Rh2Ni3 (R-3m), (0001) surface, 10.3 Å film / LDA (VWN) / average DOS within approximately ±0.2 eV of the Fermi level 1.923 states/eV per atom / spin polarization near the Fermi level -32.90 % / largest local magnetic moment (spin contribution) 0.803 μB
HfZrGa₂ (110) (I4₁md, #109), 6.8-Å-thick slab / r2SCAN / average DOS within approximately ±0.2 eV of the Fermi level 0.790 states/eV per atom
CaY2Ru, (110) film, about 10 Å thick (on the ordered crystal's own axes), with Sr for the outermost Ca / vdW-DF3-opt1 / average DOS within approximately ±0.2 eV of the Fermi level 1.004 states/eV per atom
Au2CuSn4 (C2/m), (001) surface, 17.6 Å film / HSE12 / average DOS within approximately ±0.2 eV of the Fermi level 0.313 states/eV per atom
HfPt₂Cu, (100) film, t_film ≈ 8 Å, surface ∥ parent {110}_tet, Li replacing the outermost Cu / optB88-vdW / average DOS within approximately ±0.2 eV of the Fermi level 0.748 states/eV per atom
Sr₄Sb₂N (I4/mmm, #139) / r2SCAN+SOC / average DOS within approximately ±0.2 eV of the Fermi level 0.616 states/eV per atom
Ti₂MnIn (P4/mmm, #123) / HSE06 / average DOS within approximately ±0.2 eV of the Fermi level 0.236 states/eV per atom / mean Fermi velocity ⟨vF⟩ 3.158 10⁵ m/s
NaPoSe₂ (101) (I4₁/amd, #141), 5.3-Å-thick slab / r2SCAN+D3(BJ)+SOC / average DOS within approximately ±0.2 eV of the Fermi level 0.284 states/eV per atom
GaAlNAs (Pmn2₁, #31) / r2SCAN / average DOS within approximately ±0.2 eV of the Fermi level 0.069 states/eV per atom
Zr3CoBi (P21/m) / AM05 / average DOS within approximately ±0.2 eV of the Fermi level 0.860 states/eV per atom
Ti₄TaAl₅ (P2/m, #10) / v2-sregTM / average DOS within approximately ±0.2 eV of the Fermi level 0.776 states/eV per atom
Ag₆InAl (112̄0) (R3̄, #148), 7.6-Å-thick slab / LDA / average DOS within approximately ±0.2 eV of the Fermi level 0.349 states/eV per atom
Pd₅Au₇ (100) (C2/m, #12), 12.8-Å-thick slab / rev-vdW-DF2 / average DOS within approximately ±0.2 eV of the Fermi level 0.625 states/eV per atom
NbMo (100) (P4/nmm, #129), 4.5-Å-thick slab / HSE06 / average DOS within approximately ±0.2 eV of the Fermi level 0.849 states/eV per atom
RaMnSbF (P4/nmm) / HSE06 (remark: not the ground state) / average DOS within approximately ±0.2 eV of the Fermi level 0.131 states/eV per atom / spin polarization near the Fermi level -57.73 % / largest local magnetic moment (spin contribution) 4.491 μB
AuCuZn2 (Pmmn) / r2SCAN / average DOS within approximately ±0.2 eV of the Fermi level 0.261 states/eV per atom
Ti3Cu2Ga (P4/mmm), (110) surface, 3.9 Å film / PBEsol / average DOS within approximately ±0.2 eV of the Fermi level 1.618 states/eV per atom
TiIrCuAl (110) (F4̄3m, #216), 4.3-Å-thick slab / r2SCAN / average DOS within approximately ±0.2 eV of the Fermi level 1.162 states/eV per atom
Co2AgAl (P-6m2), (11-20) surface, 4.0 Å film / r2SCAN+rVV10 / average DOS within approximately ±0.2 eV of the Fermi level 0.473 states/eV per atom / largest local magnetic moment (spin contribution) 1.916 μB
Y₆AsSe₅ (010) (C2/m, #12), 6.0-Å-thick slab / GAM (remark: doubtful) / average DOS within approximately ±0.2 eV of the Fermi level 0.564 states/eV per atom
MnAlTe₄ (P2/m, #10) / rev-vdW-DF2 / average DOS within approximately ±0.2 eV of the Fermi level 0.498 states/eV per atom / spin polarization near the Fermi level 11.21 % / largest local magnetic moment (spin contribution) 2.901 μB
Mg₃Y₃RhPd₂ (P6̄2m, #189) / optPBE-vdW / average DOS within approximately ±0.2 eV of the Fermi level 0.727 states/eV per atom
Ti₄N₅ (100) (I4/m, #87), 9.9-Å-thick slab / HSE06 / average DOS within approximately ±0.2 eV of the Fermi level 0.128 states/eV per atom
WMoVSe6 (Cm), sheet, 1 layer / LDA / average DOS within approximately ±0.2 eV of the Fermi level 0.380 states/eV per atom / spin polarization near the Fermi level 0.92 % / largest local magnetic moment (spin contribution) 0.582 μB
Ni₅AsTe₂ (I4/mmm, #139), sheet, number of layers: 3 / rev-vdW-DF2 / average DOS within approximately ±0.2 eV of the Fermi level 0.752 states/eV per atom
Y₅Sc₄In₄ (101) (I4/m, #87), 13.2-Å-thick slab / r2SCAN / average DOS within approximately ±0.2 eV of the Fermi level 1.004 states/eV per atom
Ag4CuZn5 (P4/mmm) / vdW-DF3-opt2 / average DOS within approximately ±0.2 eV of the Fermi level 0.255 states/eV per atom
Ta₃WRu₂ (P4/mmm, #123) / r2SCAN+SOC / average DOS within approximately ±0.2 eV of the Fermi level 0.686 states/eV per atom
Nb4Mo3Ru2 (P-3m1), (10-10) surface, 7.7 Å film / PBEsol (remark: doubtful) / average DOS within approximately ±0.2 eV of the Fermi level 0.924 states/eV per atom
WMo₄Si₃ (101) (I4/mcm, #140), 4.4-Å-thick slab / PBEsol / average DOS within approximately ±0.2 eV of the Fermi level 0.833 states/eV per atom
AgCu₅ (100) (Cmmm, #65), 10.9-Å-thick slab / HSE06 / average DOS within approximately ±0.2 eV of the Fermi level 0.216 states/eV per atom
Hf₂Ge (101) (I4/mcm, #140), 6.1-Å-thick slab / HSE06 / average DOS within approximately ±0.2 eV of the Fermi level 0.525 states/eV per atom